Computed values

Q: What does PW91 give for CoAuCu in No. 156 (at 10 GPa)?
A: The average DOS within approximately ±0.2 eV of the Fermi level is 0.856 states/eV per atom and the maximum local spin moment is 1.726 Bohr magnetons.

Q: What does LAK give for Sr2BiNbO6 in No. 123?
A: The average DOS within approximately ±0.2 eV of the Fermi level is 0.125 states/eV per atom.

Q: What does r²SCAN give for LiInOTe in No. 25 (+1.6% biaxial strain in the (001) plane)?
A: The average DOS within approximately ±0.2 eV of the Fermi level is 0.180 states/eV per atom and the average electron speed at the Fermi level is 4.132 10⁵ m/s.

Task: estimate the GGA-PBE result for SmLa in No. 166 (+1.5% uniaxial strain along [1-100], other dimensions held).
Answer: average DOS within approximately ±0.2 eV of the Fermi level 4.454 states/eV per atom, spin polarisation in the vicinity of the Fermi level 64.79 %, maximum local spin moment 5.635 Bohr magnetons, E_strain 0.784 meV/atom and applied uniaxial stress (σ > 0 for tension) 0.660 GPa

Task: estimate the RPBE result for FePt2Ni in No. 123.
Answer: average DOS within approximately ±0.2 eV of the Fermi level 1.119 states/eV per atom, average electron speed at the Fermi level 3.346 10⁵ m/s, spin polarisation in the vicinity of the Fermi level -58.44 % and maximum local spin moment 3.068 Bohr magnetons

Q: What does r²SCAN give for hafnium diboride in No. 191 (on the lattice of TaB2)?
A: The average DOS within approximately ±0.2 eV of the Fermi level is 0.094 states/eV per atom.

Q: What does r²SCAN give for vanadium nitride in No. 186 (on the lattice of AlN)?
A: The average DOS within approximately ±0.2 eV of the Fermi level is 0.790 states/eV per atom, the average electron speed at the Fermi level is 3.271 10⁵ m/s, the elastic stiffness c11 is 287.8 GPa, the elastic stiffness c12 is 218.2 GPa, the elastic stiffness c13 is 339.3 GPa and the elastic stiffness c33 is 212.4 GPa.

Q: What does GGA-PBE give for Au3CuSn4 in No. 164?
A: The average DOS within approximately ±0.2 eV of the Fermi level is 0.351 states/eV per atom.

Task: estimate the GGA-PBEsol result for Ag2Cu2Al3 in I4mm (+0.5% biaxial strain in the (001) plane).
Answer: average DOS within approximately ±0.2 eV of the Fermi level 0.228 states/eV per atom, E_strain 0.181 meV/atom and half-trace of the in-plane stress tensor (compression negative) 0.417 GPa

Q: What does GGA-PBEsol give for ordered Zr0.25Ti0.75Si0.5Ge0.5 in No. 6 (-1.5% biaxial strain in the (001) plane, other dimensions held)?
A: The average DOS within approximately ±0.2 eV of the Fermi level is 0.356 states/eV per atom, the E_strain is 9.194 meV/atom and the half-trace of the in-plane stress tensor (compression negative) is -5.678 GPa.

Task: estimate the GGA-PBE result for ordered Sn0.5Ge0.5 in No. 194.
Answer: average DOS within approximately ±0.2 eV of the Fermi level 0.520 states/eV per atom and average electron speed at the Fermi level 9.757 10⁵ m/s

Q: What does rSCAN give for Pt3PdSi4 in Pm?
A: The average DOS within approximately ±0.2 eV of the Fermi level is 0.218 states/eV per atom.

Q: What does RPBE give for rock-salt zinc selenide?
A: The average DOS within approximately ±0.2 eV of the Fermi level is 0.271 states/eV per atom and the average electron speed at the Fermi level is 4.592 10⁵ m/s.

Q: What does DFT-LDA give for MgSiSb2 in No. 160?
A: The average DOS within approximately ±0.2 eV of the Fermi level is 0.355 states/eV per atom and the average electron speed at the Fermi level is 3.747 10⁵ m/s.

Q: What does GGA-PBE give for Sr2ZrRuO6 in No. 12 (-0.8% uniaxial strain along [001])?
A: The average DOS within approximately ±0.2 eV of the Fermi level is 0.272 states/eV per atom, the spin polarisation in the vicinity of the Fermi level is -98.87 %, the maximum local spin moment is 1.408 Bohr magnetons, the E_strain is 0.587 meV/atom and the applied uniaxial stress (σ > 0 for tension) is -1.631 GPa.

Q: What does DFT-LDA give for hcp Ru in P63/mmc?
A: The average DOS within approximately ±0.2 eV of the Fermi level is 0.747 states/eV per atom and the average electron speed at the Fermi level is 7.164 10⁵ m/s.

Q: What does r²SCAN give for Th2Sn3Bi3 in No. 166 (remark: doubtful)?
A: The average DOS within approximately ±0.2 eV of the Fermi level is 0.634 states/eV per atom.

Q: What does r²SCAN give for Ag3Sb in Pmmn?
A: The average DOS within approximately ±0.2 eV of the Fermi level is 0.209 states/eV per atom.

Task: estimate the r²SCAN result for a two-dimensional (2D) nanosheet of NbSn2SSe5.
Answer: average DOS within approximately ±0.2 eV of the Fermi level 0.204 states/eV per atom

Task: estimate the PW91 result for RuPtPdNi in Pmmm.
Answer: average DOS within approximately ±0.2 eV of the Fermi level 1.635 states/eV per atom and average electron speed at the Fermi level 2.857 10⁵ m/s

Q: What does LAK give for α-tungsten disilicide (-1% uniaxial strain along [100])?
A: The average DOS within approximately ±0.2 eV of the Fermi level is 0.065 states/eV per atom, the E_strain is 1.733 meV/atom and the applied uniaxial stress (σ > 0 for tension) is -4.153 GPa.

Q: What does GGA-PBEsol give for ZrPdPb2 in No. 129?
A: The average DOS within approximately ±0.2 eV of the Fermi level is 0.479 states/eV per atom.

Task: estimate the r2SCAN+rVV10 result for HfGeN2 in No. 123.
Answer: average DOS within approximately ±0.2 eV of the Fermi level 0.327 states/eV per atom and average electron speed at the Fermi level 7.452 10⁵ m/s

Task: estimate the r2SCAN+rVV10 result for B2 nickel monoaluminide in No. 221 (+1% uniaxial strain along [110]).
Answer: average DOS within approximately ±0.2 eV of the Fermi level 0.416 states/eV per atom and average electron speed at the Fermi level 7.057 10⁵ m/s

Task: estimate the DFT-LDA result for NbW4C5 in No. 187.
Answer: average DOS within approximately ±0.2 eV of the Fermi level 0.262 states/eV per atom

Task: estimate the DFT-LDA result for Cd3Y2Pb3 in No. 187.
Answer: average DOS within approximately ±0.2 eV of the Fermi level 0.473 states/eV per atom

Q: What does DFT-LDA give for Co2PF in No. 166 (at 4 GPa)?
A: The average DOS within approximately ±0.2 eV of the Fermi level is 0.675 states/eV per atom and the average electron speed at the Fermi level is 2.751 10⁵ m/s.

Q: What does revPBE give for ordered Hf0.2Zr0.8N in No. 87 (+3.6% biaxial strain in the (100) plane)?
A: The average DOS within approximately ±0.2 eV of the Fermi level is 0.339 states/eV per atom, the E_strain is 44.31 meV/atom and the half-trace of the in-plane stress tensor (compression negative) is 15.27 GPa.

Q: What does GGA-PBE give for TiPdGe2 in Pmn21 (+1.12% shear strain between [001] and [100])?
A: The average DOS within approximately ±0.2 eV of the Fermi level is 0.346 states/eV per atom.

Task: estimate the GGA-PBEsol result for Nb3CN2 in No. 164 (+2.4% biaxial strain in the (0001) plane, other dimensions held).
Answer: average DOS within approximately ±0.2 eV of the Fermi level 0.491 states/eV per atom, E_strain 25.97 meV/atom and half-trace of the in-plane stress tensor (compression negative) 15.67 GPa

Q: What does GGA-PBE give for Nb3V2N5 in No. 166 (at 4 GPa)?
A: The average DOS within approximately ±0.2 eV of the Fermi level is 0.630 states/eV per atom.

Q: What does r²SCAN give for BaPd2P2 in P4/mmm?
A: The average DOS within approximately ±0.2 eV of the Fermi level is 0.257 states/eV per atom.